Calculated properties

Within DFT-HSE06, N on O's site near the interface of amorphous Al2O3 on amorphous InGaZn4O7 (1.0 Å into the amorphous InGaZn4O7 from interface 1, at a site bonded to 1 Al + 2 Ga + 1 Zn) (remark: one site in one model; a metastable level; the glass itself may hold the carrier; includes a wider rearrangement of the stack; not converged with the cell's size; this method missed its lab check) is found to have a (+4/+3) charge transition level above the VBM of amorphous InGaZn₄O₇ of 0.74 eV, a separation between the amorphous InGaZn₄O₇ conduction-band edge and the +4/+3 trap level, E_C − E_t of 1.73 eV, a (+4/+3) charge transition level above the VBM of amorphous Al₂O₃ of 0.57 eV and a separation between the amorphous Al₂O₃ conduction-band edge and the +4/+3 trap level, E_C − E_t of 4.87 eV.